Computed values

Calculations on rhombohedral BaSrTe<sub>2</sub> (R-3m, rhombohedral) (-1.5% [11-20] uniaxial strain) with MACE-MPA-0 (machine-learned potential) yield an E<sub>strained</sub> − E<sub>unstrained</sub> of 1.221 meV atom⁻¹ and a uniaxial normal stress (compression negative) of -0.639 GPa.
With PET-OMAD-S (machine-learned potential), we obtain for cubic CsRbV<sub>2</sub>N<sub>4</sub> (F-43m, cubic) (-2% [110] uniaxial strain) an E<sub>strained</sub> − E<sub>unstrained</sub> of 2.336 meV atom⁻¹ and a uniaxial normal stress (compression negative) of -2.116 GPa.